When the orthorhombic Al₃As₂P(110) surface (Cmc2₁) (d_slab = 11.9 Å) is calculated with TPSS (remark: doubtful: it includes the strain energy of another functional's geometry), the γ_surf is 0.73 J m⁻².
We ran DFT-PBEsol on the monoclinic InPS₂Se₂(100) surface (C2) (d_slab = 14.7 Å) and found that its γ_surf is 0.30 J m⁻².
We ran HSE12s on the orthorhombic CY₃(010) surface (Immm) (d_slab = 9.9 Å) (remark: doubtful: it includes the strain energy of another functional's geometry) and found that its γ_surf is 0.82 J m⁻².
When the rhombohedral CoFe₂Ni₂(101̄1) surface (R3̄m) (d_slab = 6.4 Å) is calculated with DFT-PBEsol, the γ_surf is 2.77 J m⁻².